Calculations on the reactant complex of the gas-phase protolysis MoO2I2 + (CH3)2NNH2 → MoO2(CH3N(CH3)NH)I + HI (singlet) with ωB97X-D3(BJ) yield a r_Mo–I (bond cleaved in the reaction) of 2.68 Å, a Mo-I Mayer bond order (bond broken by the reaction) of 0.98, a r_H–N (bond cleaved in the reaction) of 1.02 Å, a H-N Mayer bond order (bond broken by the reaction) of 0.97, a Mo–N distance (bond formed in the reaction) of 2.34 Å and a Mayer bond order (MBO) of the Mo–N bond created during the reaction of 0.47.